CaF2 (110) deposited on Ta (110)
functional: r2SCAN+rVV10
remark: an idealized interface; this method failed its lab check
inverse interface capacitance with frozen ions: -0.2 m²/F
added equivalent oxide thickness with frozen ions: -0.1 Å